r2SCAN+U run on nickel chromium oxide (NiCr2O7) (P21/c, no. 14) finished: computed E_gap = 2.26 eV
HSEsol run on Rh2Si3Te3 (R-3, no. 148) finished: total (electronic + ionic) dielectric constant = 21.0
G₀W₀@PBEsol run on Fe2CoRh (Fm-3m) finished: inelastic lifetime τ of 2 eV electrons from PBEsol-based G0W0 = 2.0 fs, inelastic mean free path λ for electrons at 2 eV from one-shot GW with a PBEsol starting point = 1.6 nm, inelastic mean free path λ for electrons at 5 eV from one-shot GW with a PBEsol starting point = 1.1 nm, hole lifetime at 2 eV (G0W0 on PBEsol) = 4.9 fs, hole λ_inel (2 eV, G₀W₀ on PBEsol) = 0.9 nm, ratio of majority-spin to minority-spin electron inelastic mean free paths at 2 eV (G0W0 on PBEsol) = 18.0
r2SCAN+U run on manganese iron titanium oxide (MnFe2TiO6) (R3, no. 146) finished: theoretical density = 4.93 g/cm3, formation energy ΔEcp relative to the most competing phases = 36 meV per atom
r2SCAN, of the electrons alone, at long wavelengths run on CaAl2O4 (P21) finished: double refraction = 0.014, index of refraction = 1.665 [experimental value: CaAl2O4 (P21/c): size of the birefringence = 0.02 (single crystal, at 589 nm), refractive index = 1.643 (at 589 nm)]
DFT-PBEsol run on tungsten silicide (WSi2) (C222, no. 21) finished: compression modulus = 234 GPa [experimental value: WSi2 (I4/mmm): bulk modulus = 222 GPa]
DFT-r2SCAN run on cesium rubidium oxide (Cs8Rb9O4) (P-3, no. 147), wavelength: 633, thickness: 10 finished: a* (CIE 1976 L*a*b*) = 13, b* (yellowness/blueness) = 43, CIELAB chroma = 45, flat-surface solar absorptance = 52 %, light transmittance τv of a layer of thickness 10 nm under daylight illumination = 90 %, bandwidth of hyperbolic dispersion = 0.11 eV
DFT-r2SCAN run on ScTiO2(BO3) (Cc) finished: theoretical density = 3.75 g/cm3, formation energy ΔEcp relative to the most competing phases = 33 meV per atom, E_coh per atom = 6.90 eV per atom
DFT-r2SCAN run on vanadium oxide (V6O7) (Fm-3m, no. 225) finished: net magnetic moment μ = 0.00 μB/atom
Boltzmann equation in the hybrid HSE06 run on Pb2CoTeO6 (P21/c, no. 14), temperature: 300 finished: average phonon linewidth as a percentage of frequency at 300 K from a BTE calculation at the HSE06 level = 18.98 %
DFT-r2SCAN run on zirconium sulfide (Zr3S2) (P63/mmc, no. 194) finished: compression modulus = 132 GPa
GW (G₀W₀@r2SCAN) run on α-ZnP2O6 (C2/c), start: r²SCAN finished: computed E_gap = 8.55 eV
r2SCAN with the coupling to phonons run on niobium molybdenum carbide (Nb4Mo2C5) (C2/m, no. 12), spin-orbit: if heavy finished: electronic heat capacity coefficient calculated with r2SCAN, after any correction for spin-orbit interaction = 20.63 mJ/(mol K²)
r2SCAN+U run on bismuth nickel manganese oxide (Bi2NiMnO6) (C2/c, no. 15) finished: E_f = -1.50 eV per atom
r2SCAN with independent particles and HSE06's gap, at long wavelengths run on In5Ta5O4(CN2)F20 (P4/nmm), gap: HSE06, wavelength: 589, thickness: 500 finished: n(0) (IPA) = 1.71, long-wavelength birefringence in the independent-particle approximation = 0.301
optB86b-vdW run on Y2SnTe7 (Cmmm) finished: average volume per atom = 30.8 Å³/atom
r2SCAN+rVV10 run on yttrium niobium oxide (YNbO3) (Pca21, no. 29) finished: net magnetic moment μ = 0.00 μB/atom
r2SCAN+rVV10 run on lead rhenium oxide (PbRe2O6) (R-3m, no. 166) finished: average volume per atom = 12.8 Å³/atom
r2SCAN+U run on calcium iron osmium oxide (Ca2FeOsO6) (Pna21, no. 33) finished: computed EP at the smallest direct gap = 0.05 eV, computed offset of the absorption edge above Eg = 0.04 eV, Δn(589 nm) = 1.036, index of refraction n for 589 nm light = 2.62
AMSET (on r2SCAN's bands) run on Ge3O3N2 (Cmc21, no. 36), wavelength: 248, thickness: 2000, diameter: 50, bias: 3, gap: HSE06, bands: semilocal finished: electron mobility in the photodiode = 104.9 cm²/(V s), μh (photodiode) = 4.9 cm²/(V s)
DFT-r2SCAN run on titanium oxide (Ti3O5) (C2/m, no. 12) finished: largest atomic magnetic moment = 0.26 Bohr magnetons, μ0M = 0.00 T, abs((N_↑ − N_↓)/(N_↑ + N_↓)) at EF = 0.00 %, FM stabilisation energy against the most favourable competing order = -12 meV per magnetic atom
DFT-r2SCAN run on Sn3Te2Se (Pnma, no. 62), (1 0 0)-oriented surface finished: ionisation energy = 4.49 eV
DFT-r2SCAN run on Li2MgSc4Ge2Si6O24 (P-1) finished: E_f = -2.99 eV per atom
DFT-HSE06 run on α'-Sr2SiO4 finished: computed minimum direct band gap = 6.24 eV